Computed values

Calculations on rhombohedral AlIn₃Mg₂O₈ (R-3m) with r2SCAN yield a formation energy per atom of -2.36 eV atom⁻¹. Calculations on tetragonal ordered CoGa₀.₅Al₀.₅ (P4/mmm) with LDA yield a formation energy per atom of -0.52 eV atom⁻¹. With PBEsol, we obtain for tetragonal GaAg₂SrS₄ (I-42m) a formation energy per atom of -0.83 eV atom⁻¹. Calculations on rhombohedral Al₄Ga₃InAs₈ (R3m) with PET-OMat-S (machine-learned potential) yield a formation energy per atom of -0.38 eV atom⁻¹.